Calculated properties

Compound & Space group & Theory & Result \\
\hline
BiFrN2 & Fd-3m & PET-MAD-S 1.6 (machine-learned potential) & modulus of rigidity (Hill average) 11.13 GPa; VRH Young's modulus 30.93 GPa; elastic stiffness c11 49.17 GPa; elastic stiffness c12 45.28 GPa; elastic stiffness c44 28.44 GPa; polycrystalline Poisson's ratio ν (Hill average) 0.389 \\
CaZnSi & I4$_{1}$md, #109 & HISS & K$_{0}$ 60 GPa \\
BaZnGeSi$_{2}$ & I$\bar{4}$m2, #119 & r²SCAN & density of states within about 0.2 eV of the Fermi energy 0.328 states/eV per atom; ħω_p (directional average) 4.600 eV; intraband plasma energy for polarisation parallel to the basal plane 5.526 eV; unscreened plasma frequency along c 1.551 eV; directionally averaged resistivity–mean free path product 18.11 10⁻¹⁶ Ω m²; resistivity–mean free path product in the basal plane 12.85 10⁻¹⁶ Ω m² \\
MgZnC$_{4}$N$_{4}$S$_{4}$ & I$\bar{4}$, #82 & PBEsol & K$_{0}$ 4 GPa \\